Calculated properties

Compound & Symmetry & Theory & Bulk modulus [GPa] & experiment \\
\hline
orthorhombic ZnGaAlO$_{4}$ & Imma, orthorhombic & r2SCAN & 204 & - \\
monoclinic C$_{6}$H$_{24}$B$_{2}$CrN$_{2}$ & C2/c, monoclinic & r²SCAN+rVV10 & 11 & - \\
monoclinic C$_{6}$H$_{5}$N$_{3}$ & P2$_{1}$/m, monoclinic & r²SCAN+rVV10 & 15 & - \\
rhombohedral InGaO$_{3}$ & R$\bar{3}$, rhombohedral & r2SCAN & 202 & - \\
rhombohedral MgPt$_{2}$Zn$_{2}$Ga$_{2}$ & R$\bar{3}$m, rhombohedral & r2SCAN & 126 & - \\
orthorhombic Rh$_{3}$Zn$_{2}$Ga & Cmmm, orthorhombic & r2SCAN & 203 & - \\
tetragonal Ca$_{3}$YZn$_{4}$ & P4/mmm, tetragonal & r2SCAN & 42 & - \\
orthorhombic La$_{2}$IrCu & Amm2, orthorhombic & r2SCAN & 73 & - \\
orthorhombic Sc$_{3}$AsN & Cmcm, orthorhombic & r2SCAN & 120 & - \\
monoclinic Cs$_{4}$PbO$_{4}$ & P2$_{1}$/c, monoclinic & r²SCAN+rVV10 & 27 & - \\
Ni3GaB & P63/mmc & r2SCAN & 203 & - \\
orthorhombic Y$_{5}$Sn$_{2}$Sb$_{2}$ & Cmce, orthorhombic & r²SCAN+rVV10 & 66 & - \\
tetragonal CaCoN & P4/mmm, tetragonal & r2SCAN & 104 & - \\
Sc7BCl12 & R3 & r2SCAN & 33 & - \\
monoclinic Ca$_{4}$Au$_{5}$Si$_{3}$ & Cm, monoclinic & r2SCAN & 81 & - \\
tetragonal La$_{2}$Cu$_{3}$ZnGe$_{4}$ & P$\bar{4}$m2, tetragonal & r2SCAN & 97 & - \\
monoclinic LaSiTe$_{3}$ & P2$_{1}$/c, monoclinic & r²SCAN+rVV10 & 39 & - \\
triclinic C$_{12}$H$_{13}$F$_{3}$N$_{2}$O$_{5}$ & P1, triclinic & r²SCAN+rVV10 & 18 & - \\
orthorhombic Nb$_{7}$B$_{6}$C$_{3}$ & Cmmm, orthorhombic & r2SCAN & 296 & - \\
olivine-type BeAl$_{2}$O$_{4}$ & - & r2SCAN & 236 & bulk modulus = 242 GPa (olivine, single crystal, 300 K, isothermal, K' fixed at 4, natural sample, high-pressure X-ray diffraction) \\
cubic CsBC$_{3}$BrF$_{9}$ & P2$_{1}$3, cubic & r2SCAN & 8 & - \\
orthorhombic PbDyCuSe$_{3}$ & Pnma, orthorhombic & r2SCAN & 52 & - \\
orthorhombic Ba$_{2}$InTiS$_{5}$ & Cmc2$_{1}$, orthorhombic & r²SCAN+rVV10 & 49 & - \\
orthorhombic ScHfRu & Amm2, orthorhombic & r2SCAN & 122 & - \\
monoclinic Bi$_{2}$AuSe$_{2}$ & P2$_{1}$/m, monoclinic & r²SCAN+rVV10 & 39 & - \\
hexagonal Mn$_{4}$GeC$_{2}$As & P$\bar{6}$m2, hexagonal & r2SCAN & 154 & - \\
monoclinic Nb$_{2}$S & C2/m, monoclinic & r2SCAN & 139 & - \\
tetragonal HfMn$_{2}$Ni$_{9}$ & P4/mmm, tetragonal & r2SCAN & 186 & - \\
monoclinic Ti(PO$_{4}$)F & C2/c, monoclinic & r2SCAN & 73 & - \\
trigonal Sr$_{2}$(CN$_{2}$)F$_{2}$ & P$\bar{3}$m1, trigonal & r2SCAN & 67 & - \\
hexagonal Hg & P6/mmm, hexagonal & r2SCAN & 20 & Hg (solid, R-3m): bulk modulus = 38.2 GPa (isothermal) \\
tetragonal Ni$_{7}$ZnP$_{2}$ & I4/mmm, tetragonal & r2SCAN & 199 & - \\